formula; space group; system; functional; remark; result
Zr2ScAg; Pmm2; in the unit cell of MgScZr2; LDA; -; "electronic DOS in a window of about ±0.2 eV centered on the Fermi energy 1.427 states/eV per atom; Fermi velocity averaged over the Fermi surface 2.050 10⁵ m/s"
ZnPtCoZr; F-43m; -; r2SCAN; without LO-TO splitting; highest optical phonon frequency at Γ 215 1/cm
Cs2SCl6; Fm-3m; -; LDA (VWN); -; calculated direct band gap 2.423 eV
Li2CsSb; Pmmn; -; PBEsol; -; frequency of the lowest Γ-point optical mode (negative values denote imaginary frequencies) 31.82 1/cm